Simulation summary

HSE run on 3C-silicon carbide (F-43m), fluorine dopant on a carbon site (F_C), defect charge of +3 finished: distance between F and its nearest Si neighbour = 1.94 Å, distance from F to each of its 2nd to 4th closest Si neighbours = 2.25 Å